First-principles data

r²SCAN+rVV10 gives ordered Mg$_{0.5}$Hg$_{0.5}$Se in Pmn2$_1$, #31 a binding energy of a hydrogen-like donor of 11.6 meV, an orbital radius of a hydrogen-like donor of 49.5 Å and a static permittivity that screens a point charge of 12.6.